CdZn2Te3 (Cc); G0W0 from r²SCAN; computed band gap by G0W0 2.22 eV
CeNiRh2B (P4mm), (001) facet; the study of adsorption in HSE06+D4 (starting from r²SCAN's structures); adsorption energy of N by HSE06+D4 -1.44 eV; adsorption energy of O by HSE06+D4 -1.86 eV; adsorption energy of N less that of O by HSE06+D4 0.413 eV
CsP5 (Pmc21); r²SCAN+rVV10; volume 26.7 Å³ per atom
Hf4N (Pm-3m); r²SCAN; net moment 0.00 μB per atom